r2SCAN meta-GGA gives a Ga atom (bonded to 4 O; 3.41 Å from the defect) at an O vacancy holding one H (charge -1; as H on metal; the missing O was bonded to 2 In and 1 Ga; nearest metals Ga at 1.5 Å, In at 1.8 Å, In at 2.3 Å, Zn at 3.1 Å and Zn at 3.2 Å) in a-InGaZnO₄ (cooling rate 3 K/ps) (remark: such values missed their lab check; a learned potential made the glass; it may ionize in a larger cell; metals trap two of the electrons, and in HSE06 such forms are almost never as stable as charge +1) a quadrupole coupling C_Q of ⁷¹Ga of -16.9 MHz and a field-gradient asymmetry η of 0.84.

r2SCAN-D4/SMD//B3LYP-D4 predicts that the breaking of the Nb-O bond in a cluster model of Nb₂O₅, NbO(OH)₂-ONbO(OH)₂, on reaction with HF₂⁻ in the aqueous phase (3 further explicit waters, etchant at 1 mol/L, a path on which the metal first binds the new group) (remark: this method missed its lab check; includes the metal's uptake of water; the metal may hold too few waters; forms with a further bridge, which can be much lower, were left out) has a Gibbs energy of the reactant complex relative to the separated reactants (25 °C) of -20.4 kJ/mol, a Gibbs energy of the first intermediate relative to the separated reactants (with the bond whole and a new group other than water on the metal, 25 °C) of -68.7 kJ/mol, a Gibbs energy of the second transition state relative to the separated reactants (Nb-F forms, 25 °C) of -39.3 kJ/mol, a Gibbs energy of the second intermediate relative to the separated reactants (with the bond whole and a new group other than water on the metal, 25 °C) of -92.3 kJ/mol, a Gibbs energy of the third transition state relative to the separated reactants (H transfer, 25 °C) of -59.0 kJ/mol and a Gibbs energy of the third intermediate relative to the separated reactants (with the bond whole and a new group other than water on the metal, 25 °C) of -69.1 kJ/mol.

LC-ωPBE-D3(BJ)/SMD//B3LYP-D4 predicts that aqueous germanium–hydrogen bond oxidation in the Ge(SiH₃)₂(OH)–H cluster model of SiGe with HO₂⁻ as the oxidizing agent (3 further explicit waters, etchant at 1 mol/L, multistep oxidation) (remark: this method missed its lab check; ωB97M-V's barriers for Ge and SiGe are far above those from measured etch rates) has a Gibbs energy barrier at 25 °C (largest rise from the reactants or any minimum reached first) of 142.4 kJ/mol and a log10 of the Eyring rate per bond in s⁻¹ (25 °C, 1 mol/L of etchant) of -12.2.

HSE06-D3(BJ)//r2SCAN+rVV10 predicts that the reaction CH3* + H* → CH4(g) (recombinative desorption) at two neighbouring atoms of a step's edge (Ge-CH3 and Ge-H) on otherwise hydrogen-terminated Si(001) 2x1 surface with non-rebonded SB-type steps (4.73 nm² cell) (remark: not checked against measurements; a state with two lone dangling bonds may have a lower, spin-polarized form; its electronic state is in doubt) has a reaction energy (to the separated products) of 1.34 eV, a reaction energy (to the adsorbed products, before desorption) of 1.16 eV and a desorption energy of the gaseous product of 0.18 eV.